Compound  Case  Theory  Remark  Result
one Ta atom filling a single Cu vacancy 1.0 Å beneath the Al-terminated (001) facet of CuAl$_2$ (θ)  -  r2SCAN+rVV10 on rescaled rev-vdW-DF2 geometries  the same calculation in rev-vdW-DF2 missed its lab check on pure metals  substitution energy (Ta taken from solid Ta, Cu returned to solid Cu) 1.26 eV
P substituting for one Si atom in the top layer of Si/Ti-terminated Ti$_5$Si$_3$(0001)  -  r2SCAN+rVV10 on rescaled rev-vdW-DF2 geometries  the same calculation in rev-vdW-DF2 missed its lab check on pure metals; the slab may have a lower magnetic state  substitution energy (P taken from gaseous PH3 minus 3/2 H2, Si returned to solid Si) -1.76 eV; segregation energy (from the like site 5.1 Å deep, negative if this site is favored) -0.53 eV
Si in place of one Ti atom 0.6 Å below the Si/Ti-terminated C54-TiSi2(131) surface  a < b < c setting  rev-vdW-DF2  this method missed its lab check on pure metals; metastable, as a structure with a displaced host atom lies lower  substitution energy (Si taken from solid Si, Ti returned to solid Ti) 2.67 eV; segregation energy (from the like site 4.6 Å deep, negative if this site is favored) -1.14 eV
one indium atom incorporated on the nickel sublattice of NiAl at 0.2 Å below the Al/Ni-terminated (110) face  optimized geometry has In off its nominal site  RPBE on rescaled rev-vdW-DF2 geometries  the same calculation in rev-vdW-DF2 missed its lab check on pure metals  substitution energy (In taken from gaseous InH3 minus 3/2 H2, Ni returned to ferromagnetic solid Ni) -1.38 eV; segregation energy (from the like site 4.2 Å deep, negative if this site is favored) -2.87 eV
Mo/Si-terminated tetragonal MoSi$_2$(110) with one Si atom 2.3 Å below the surface replaced by B  -  rev-vdW-DF2  this method missed its lab check on pure metals  substitution energy (B taken from gaseous BH3 minus 3/2 H2, Si returned to solid Si) 0.49 eV; segregation energy (from the like site 4.5 Å deep, negative if this site is favored) -0.10 eV
F substituting for one Ir atom in the outermost plane of stepped Ir(211)  optimized geometry has F off its nominal site  BEEF-vdW on rescaled rev-vdW-DF2 geometries  the same calculation in rev-vdW-DF2 missed its lab check on pure metals; metastable, as the impurity lies lower away from the site  substitution energy (F taken from gaseous HF minus ½ H2, Ir returned to solid Ir) 0.27 eV; segregation energy (from the like site 4.6 Å deep, negative if this site is favored) -4.08 eV
Pt_W in WSi$_2$(112) (tetragonal, Si-terminated, site depth 5.1 Å)  -  BEEF-vdW on rescaled rev-vdW-DF2 geometries  the same calculation in rev-vdW-DF2 missed its lab check on pure metals  substitution energy (Pt taken from solid Pt, W returned to solid W) 1.09 eV
W_Mo in the outermost atomic layer of Mo(110)  -  RPBE on rescaled rev-vdW-DF2 geometries  the same calculation in rev-vdW-DF2 missed its lab check on pure metals  substitution energy (W taken from solid W, Mo returned to solid Mo) 0.17 eV; segregation energy (from the like site 4.4 Å deep, negative if this site is favored) 0.17 eV
one zinc atom incorporated on the scandium sublattice of Al$_3$Sc at 4.9 Å below the Al/Sc-terminated (111) face  -  RPBE on rescaled rev-vdW-DF2 geometries  the same calculation in rev-vdW-DF2 missed its lab check on pure metals  substitution energy (Zn taken from solid Zn, Sc returned to solid Sc) 2.59 eV
substitutional Pt at a lattice site 0.7 Å below the stepped Rh(211) surface  -  r2SCAN+rVV10 on rescaled rev-vdW-DF2 geometries  the same calculation in rev-vdW-DF2 missed its lab check on pure metals; the slab may have a lower magnetic state  substitution energy (Pt taken from solid Pt, Rh returned to solid Rh) -0.39 eV; segregation energy (from the like site 4.5 Å deep, negative if this site is favored) -0.32 eV
Ag_Ni in NiSi(111) (Ni/Si-terminated, site depth 4.0 Å)  axes chosen so that b < a < c  r2SCAN+rVV10 on rescaled rev-vdW-DF2 geometries  the same calculation in rev-vdW-DF2 missed its lab check on pure metals  substitution energy (Ag taken from solid Ag, Ni returned to ferromagnetic solid Ni) 2.52 eV
C_Ru in Ru(0001) (site depth 4.2 Å)  optimized geometry has C off its nominal site  rev-vdW-DF2  this method missed its lab check on pure metals  substitution energy (C taken from gaseous CH4 minus 2 H2, Ru returned to solid Ru) 4.52 eV
W occupying a single Si vacancy 4.2 Å below the MnP-type RhSi(011) surface with Si termination  axes chosen so that b < a < c  BEEF-vdW on rescaled rev-vdW-DF2 geometries  the same calculation in rev-vdW-DF2 missed its lab check on pure metals; a whole plane shifted sideways, so it may depend on the slab's size  substitution energy (W taken from solid W, Si returned to solid Si) 3.48 eV
one S atom replacing one Si atom 4.6 Å under the Si-terminated (111) face of NiSi$_2$  -  RPBE on rescaled rev-vdW-DF2 geometries  the same calculation in rev-vdW-DF2 missed its lab check on pure metals  substitution energy (S taken from gaseous H2S minus H2, Si returned to solid Si) 1.64 eV
Ru in place of one Co atom 4.1 Å below the Al/Co-terminated CoAl(110) surface  -  rev-vdW-DF2  this method missed its lab check on pure metals  substitution energy (Ru taken from solid Ru, Co returned to ferromagnetic solid Co) -0.07 eV
Mo on Ti's site in amorphous Ti42Si8N50  mean over sites  RPBE on r2SCAN geometries  not checked against measurements; a learned potential made the glass  substitution energy (against bulk Mo and bulk Ti) 2.20 eV